First-principles data

Formula & Symmetry & Functional & Remark & net magnetic moment μ [μ_B/atom] \\
\hline
TlIn4 & I4/m & r2SCAN+rVV10 & - & 0.00 \\
silver orthoborate (Ag$_3$BO$_3$) & R-3c & HSE06 & - & 0.00 \\
PrNiC2 & Amm2 & r²SCAN & 4f moments left out & 0.00 \\
MgSc$_3$S$_4$ & Pm-3m & r²SCAN & - & 0.00 \\
Zr$_2$NbBeB$_5$ & P3m1 & r²SCAN & - & 0.00 \\
Ru$_3$V$_2$O$_{10}$ & P4$_2$/mnm & r²SCAN & - & 0.00 \\
ScCo$_2$B$_2$ & Fddd & r²SCAN & - & 0.00 \\
Ca$_2$AuO$_3$ & C2/m & r2SCAN+rVV10 & - & 0.00 \\